Simulation summary

With r²SCAN with spin–orbit coupling + Boltzmann transport, we obtain for tetragonal Be1 Pd2 (I4/mmm, tetragonal) (remark: the same calculation in r2SCAN missed its lab check) a ρ$_{a}$(295 K), phonon-limited of 2.97 micro-ohm cm, a ρ$_{c}$(295 K), phonon-limited of 4.84 micro-ohm cm and a direction-averaged phonon-limited resistivity at 295 K of 3.41 micro-ohm cm.

With RPBE + Boltzmann transport, we obtain for hexagonal Os (P6$_{3}$/mmc, hexagonal) a ρ$_{a}$(295 K), phonon-limited of 9.03 micro-ohm cm, a ρ$_{c}$(295 K), phonon-limited of 6.11 micro-ohm cm and a direction-averaged phonon-limited resistivity at 295 K of 7.79 micro-ohm cm.